DFT results

- TiAuGa (space group F-43m): TPSSh computed energy band gap 0.97 eV